formula & symmetry & system & theory & remark & Si 2p XPS binding energy shift from the pristine host (initial-state approximation, one atom 4.7 Å away from the defect center) [eV] \\
\hline
4H-SiC & P63mc & Si on C's site next to interstitial F, 4H polytype, charge +1, on the C site with 4 Si at 1.89 Å & DFT-r2SCAN & such values missed their lab check; the frozen core may make Si's shifts 10 to 20% too large & 0.55 \\